[r2SCAN+rVV10] dried amorphous SiO2, with strained, exposed Si and 1.4 free OH per nm², reaction PH2(tBu) → C4H10P* + H* (by P-H scission, with the H going to the surface's O, opening one of the surface's Si-O bonds; PH2(tBu) = (tert-butyl)phosphine), 1.45 nm² cell (remark: this method missed its lab check on barriers; one patch of a glass that a learned potential made; the slab has a lower form): activation barrier (from the adsorbed state) = 0.98 eV, transition-state energy (relative to the separated reactants) = -0.30 eV
[HSE06-D3(BJ)//r2SCAN+rVV10 with a CCSD(T) cluster correction] hydrogen-terminated silicon (111) with one Si-H bond per top-layer atom, etch step (*Si)SiH2Cl → *SiCl + SiH2(g) (SiH2 leaving), periodic slab with a lateral area of 1.15 nm² (remark: r2SCAN+rVV10 missed its lab check on barriers; a lower path may exist; the products lie above the transition state; the saddle covers only part of the step; the saddle may be that of another motion): activation barrier = 2.32 eV, overall barrier (largest rise from any state to a later one, desorption included) = 2.78 eV